- Sc4Ru2PtSn in R-3m: r²SCAN reflectance (450 nm) 40 %, reflectance (550 nm) 39 %, reflectance (633 nm) 42 %, reflectance (650 nm) 44 %
- Sr5Si7 in P-62m: r²SCAN reflectance (450 nm) 43 %, reflectance (550 nm) 38 %, reflectance (633 nm) 34 %, reflectance (650 nm) 34 %
- Mn2RhGe in F-43m: r²SCAN reflectance (450 nm) 43 %, reflectance (550 nm) 43 %, reflectance (633 nm) 45 %, reflectance (650 nm) 47 %
- SrLa2Ni2 in P4/mbm: r²SCAN reflectance (450 nm) 54 %, reflectance (550 nm) 57 %, reflectance (633 nm) 57 %, reflectance (650 nm) 58 %
- La6Sn3N2 in I4/mmm: r²SCAN reflectance (450 nm) 41 %, reflectance (550 nm) 38 %, reflectance (633 nm) 40 %, reflectance (650 nm) 40 %
- BaPtIn4 in Pmma: r²SCAN reflectance (450 nm) 62 %, reflectance (550 nm) 63 %, reflectance (633 nm) 62 %, reflectance (650 nm) 62 %
- La5Zn5Ga2 in C2/m: r²SCAN reflectance (450 nm) 53 %, reflectance (550 nm) 57 %, reflectance (633 nm) 58 %, reflectance (650 nm) 57 %
- Sc6Se5 in C2/m: r²SCAN reflectance (450 nm) 35 %, reflectance (550 nm) 53 %, reflectance (633 nm) 60 %, reflectance (650 nm) 63 %
- Ca2Pd2P in Immm: r²SCAN reflectance (450 nm) 40 %, reflectance (550 nm) 52 %, reflectance (633 nm) 54 %, reflectance (650 nm) 53 %
- Ni8GaP2 in P-1: r²SCAN reflectance (450 nm) 48 %, reflectance (550 nm) 52 %, reflectance (633 nm) 55 %, reflectance (650 nm) 56 %
- Au2Zn3Al in Cmcm: r²SCAN reflectance (450 nm) 56 %, reflectance (550 nm) 54 %, reflectance (633 nm) 53 %, reflectance (650 nm) 54 %
- Rh2Ga9 in Pc: r²SCAN reflectance (450 nm) 63 %, reflectance (550 nm) 62 %, reflectance (633 nm) 61 %, reflectance (650 nm) 61 %
- HfNb2Mo in P4/mmm: r²SCAN reflectance (450 nm) 57 %, reflectance (550 nm) 58 %, reflectance (633 nm) 61 %, reflectance (650 nm) 62 %
- SrRh2GaGe in P4/nmm: r²SCAN reflectance (450 nm) 52 %, reflectance (550 nm) 55 %, reflectance (633 nm) 57 %, reflectance (650 nm) 59 %
- ScMgZn3 in Cmcm: r²SCAN reflectance (450 nm) 60 %, reflectance (550 nm) 56 %, reflectance (633 nm) 65 %, reflectance (650 nm) 66 %
- Hf2Pt2Au in P4/mbm: r²SCAN reflectance (450 nm) 42 %, reflectance (550 nm) 46 %, reflectance (633 nm) 47 %, reflectance (650 nm) 49 %
- LaZn4Ge3 in P4/mmm: r²SCAN reflectance (450 nm) 58 %, reflectance (550 nm) 56 %, reflectance (633 nm) 59 %, reflectance (650 nm) 60 %
- BaRhAg2In4 in R-3m: r²SCAN reflectance (450 nm) 46 %, reflectance (550 nm) 47 %, reflectance (633 nm) 55 %, reflectance (650 nm) 57 %
- Ta2AlB6 in P6/mmm: r²SCAN reflectance (450 nm) 52 %, reflectance (550 nm) 57 %, reflectance (633 nm) 57 %, reflectance (650 nm) 56 %
- MgSc5Se8 in F-43m: r2SCAN+rVV10 reflectance (450 nm) 32 %, reflectance (550 nm) 24 %, reflectance (633 nm) 21 %, reflectance (650 nm) 20 %
- MgIn4 in I4/m: r²SCAN reflectance (450 nm) 90 %, reflectance (550 nm) 90 %, reflectance (633 nm) 90 %, reflectance (650 nm) 90 %
- TaFeRu2 in Fm-3m: r²SCAN reflectance (450 nm) 55 %, reflectance (550 nm) 50 %, reflectance (633 nm) 56 %, reflectance (650 nm) 57 %
- Li2ZnSn in Fm-3m: r²SCAN reflectance (450 nm) 79 %, reflectance (550 nm) 79 %, reflectance (633 nm) 73 %, reflectance (650 nm) 70 %
- NiPt4Zn5 in P4/mmm: r²SCAN reflectance (450 nm) 51 %, reflectance (550 nm) 58 %, reflectance (633 nm) 61 %, reflectance (650 nm) 61 %
- Pt6CuAl in P4/mmm: r²SCAN reflectance (450 nm) 60 %, reflectance (550 nm) 66 %, reflectance (633 nm) 64 %, reflectance (650 nm) 64 %
- LiLa2Ir4Ge3 in P-4m2: r²SCAN reflectance (450 nm) 49 %, reflectance (550 nm) 52 %, reflectance (633 nm) 48 %, reflectance (650 nm) 47 %
- CaAg5Zn2 in Immm: r²SCAN reflectance (450 nm) 78 %, reflectance (550 nm) 83 %, reflectance (633 nm) 85 %, reflectance (650 nm) 85 %
- La2Cu3InSn4 in P-4m2: r²SCAN reflectance (450 nm) 56 %, reflectance (550 nm) 56 %, reflectance (633 nm) 56 %, reflectance (650 nm) 56 %
- CaLa2Au3 in Cmmm: r²SCAN reflectance (450 nm) 41 %, reflectance (550 nm) 65 %, reflectance (633 nm) 60 %, reflectance (650 nm) 59 %
- VCoNiZn in P4mm: r²SCAN reflectance (450 nm) 54 %, reflectance (550 nm) 53 %, reflectance (633 nm) 54 %, reflectance (650 nm) 55 %
- La6Cu5Al in Cmmm: r²SCAN reflectance (450 nm) 54 %, reflectance (550 nm) 55 %, reflectance (633 nm) 56 %, reflectance (650 nm) 56 %
- HfTiFeIr in F-43m: r²SCAN reflectance (450 nm) 50 %, reflectance (550 nm) 54 %, reflectance (633 nm) 57 %, reflectance (650 nm) 56 %